DFT results

[r²SCAN] BaSrZnN2 (space group I4mm): electron effective mass m* = 0.72 m₀
[r2SCAN+rVV10 shifted to the HSE06 gap] Sr2Si2Se5 (space group P21/c): refractive index (589 nm, nearly ⊥ bc plane) = 2.59, refractive index along the b axis at 589 nm = 2.64, index of refraction at 589 nm for light polarized 5° from the c-axis = 2.67
[r2SCAN+rVV10] C14H15NO5 (space group P1): electron occupation of the 2p subshell per nitrogen atom = 3.5, centroid of the occupied N 2p PDOS (E_VBM = 0) = -7.61 eV
[r2SCAN+U] Ni3PtO2(BO3)2 (space group C2/m): hole mass along an axis tilted 17° from [101] = 3.4 m₀, hole effective mass along b = 11 m₀, hole effective mass at 33° from the c axis = 15 m₀
[r²SCAN] La3Zn2Si2 (space group C2/m): EFG Vzz (Zn) = 5.17 ×10²¹ V/m², EFG asymmetry parameter η at the Zn site = 0.06, unsigned quadrupole coupling constant (QCC) of Zn = 15.2 MHz, highest NQR transition frequency for Zn = 4.57 MHz, EFG Vzz (Si) = 2.50 ×10²¹ V/m², EFG asymmetry parameter η at the Si site = 0.85
[r²SCAN] TiNbV (space group P4/nmm): average volume per atom = 16.6 Å3/atom
[r²SCAN] GdScO3 (space group R-3): me* in the ab plane = 3.5 m₀, electron effective mass along the c axis = 9.8 m₀
[r2SCAN+rVV10] C8H14Br2N2O2 (space group P21/c): E_above_hull = 213 meV atom⁻¹, cohesive energy of the solid = 4.32 eV/atom, mass per unit volume = 1.99 g/cm3
[r²SCAN] PuRh2 (space group Fd-3m): computed band gap = 0.00 eV [observed: band gap = 0 eV (MgCu2 type, a metal, no gap)]
[r²SCAN] La5RuAg4 (space group P4/mmm): net magnetization = 0.04 Bohr magnetons per atom
[r²SCAN] Sc4SbSe2 (space group Cmcm): ΔEf = -1.37 eV/atom
[r²SCAN] RbTlNpBr6 (space group P-31c), 237Np Mössbauer spectrum: δIS (Np, rel. to NpAl2) = -2 mm/s
[r2SCAN+rVV10] MnCr3Te8 (space group R-3m): D(EF) = 0.36 per eV per atom
[r²SCAN] La2Ir3ZnAl4 (space group P-4m2): average La Bader charge = 1.57 e, average Ir Bader charge = -3.08 e, average Zn Bader charge = -0.65 e, average Al Bader charge = 1.68 e
[r²SCAN] DyAl3C3 (space group P63/mmc): ΔEf = -0.44 eV/atom
[r²SCAN] OsOF3 (space group P212121): bulk-to-shear modulus ratio = 1.18, vl = 3.73 km/s, speed of sound (transverse waves) = 2.36 km/s, mean sound velocity vm = 2.59 km/s, Debye temperature (ΘD) = 336 K, minimum phonon thermal conductivity = 0.89 W/(m K)
[r²SCAN] LaFeGa4 (space group Cmcm): computed band gap = 0.00 eV
[r²SCAN] NiCu15 (space group P-6m2): resistivity–mean free path product along the worst axis = 11.5 ×10⁻¹⁶ Ω m²
[r²SCAN] CsCl-type CaHg (space group Pm-3m) (remark: metallic, and in good metals electrons carry most of the heat): carrier thermal conductivity at room temperature according to the Wiedemann–Franz law = 68 W/(m K), bulk-to-shear modulus ratio = 1.83, vl = 3.11 km/s, speed of sound (transverse waves) = 1.75 km/s, mean sound velocity vm = 1.94 km/s, Debye temperature (ΘD) = 194 K, minimum phonon thermal conductivity = 0.41 W/(m K)
[r2SCAN+rVV10] Rb2TlCaBr5 (space group P4/mmm): mh* (ab plane) = 1.4 m₀, mh* along c = 1.4 m₀
[r2SCAN+rVV10] Ba2AtBr3 (space group P-4m2): ΔEf = -2.31 eV/atom
[HSE06] CaCu3Ni4O12 (space group Im-3): computed band gap = 0.00 eV
[r²SCAN] MgGa3 (space group Pm-3m): G = 16.7 GPa, E-modulus = 45.9 GPa, Poisson's ratio σ = 0.37, mass per unit volume = 5.45 g/cm3, B = 58.4 GPa, universal anisotropy index A^U = 0.10
[r²SCAN] YNi2Te3 (space group P21/m): resistivity–mean free path product along the worst axis = 44.8 ×10⁻¹⁶ Ω m²